Calculated properties

Q: What does r2SCAN+rVV10 give for a W atom (in Cl4W; bonded to 4 Cl, and to 3 Rh of the surface) of the adsorbed product of the step WCl5 → WCl4* + Cl* on adsorbate-free Rh(111) (coverage = 1.01/nm2) (remark: the product may have lower forms)?
A: The minimum bond distance r_min(W–Cl) is 2.29 Å, the d_max(W–Cl) is 2.45 Å, the shortest adsorbate–surface W–Rh distance is 2.29 Å, the length of the longest bond from tungsten to surface rhodium is 2.74 Å and the z coordinate relative to the highest non-hydrogen atom of the slab without adsorbate is 2.1 Å.